crystal  system  functional  ECN of Be  d$_{mean}$(Be), bond length [Å]  ECN of Zn  d$_{mean}$(Zn), bond length [Å]  ECN of O  d$_{mean}$(O), bond length [Å]
planar-constrained hexagonal h-BeO with 33.3% of the cations replaced by Zn  cell and ions relaxed to zero stress, single Be$_{32}$Zn$_{16}$O$_{48}$ SQS cell  r2SCAN+rVV10  3.0  1.592  3.4  1.908  2.5  1.621